{"formula": "RhEuSr₃O₆", "sg": "R3̄c", "case": "(112̄0) surface, outermost layer 2 Sr, subsurface 2 O", "xc": "r²SCAN", "change in distance of the outermost Sr atoms from the slab midplane on relaxation [angstrom]": -0.22}
{"formula": "Ba₂P₂TeO₉", "sg": "P1̄", "case": "N_O defect, site 2i at 0.47 0.7 0.81, in the growth that favours it most", "xc": "r2SCAN with HSE06 band edges", "defect formation energy at mid-gap [eV]": 3.02}
{"formula": "PdV2Se2S4", "sg": "C2/m", "xc": "r2SCAN+rVV10", "calculated single-layer band gap [eV]": 0.00}
{"formula": "cubic perovskite NiKF₃", "case": "(100) surface, outermost layer KF, subsurface NiF₂, from the bulk band edges", "xc": "r2SCAN+U", "ionization potential (IP) [eV]": 6.00}
{"formula": "beta-TeO₃", "case": "Oᵢ defect", "xc": "HSE", "ε(+/0) − Ev [eV]": 2.53, "Ec − ε(+/0) [eV]": 0.40}
{"formula": "PdMnGe", "sg": "P6̄2m", "case": "V_Ge[0] defect, site 1a at 0 0 0, Ge-rich", "xc": "r²SCAN", "E_f [eV]": 0.70}
{"formula": "beta-Ga₂O₃", "case": "Be_Ga-Zn_Ga associate", "xc": "HSE", "magnetic moment (q = 0) [μB]": 0, "magnetic moment (q = -1) [μB]": 1, "magnetic moment (q = -2) [μB]": 0}
{"formula": "bixbyite In2O3", "sg": "Ia-3", "case": "interstitial F", "xc": "HSE", "remark": "F_i(+1) can rearrange into a lower defect; F_i can rearrange into a lower defect", "magnetic moment (q = +1) [μB]": 2}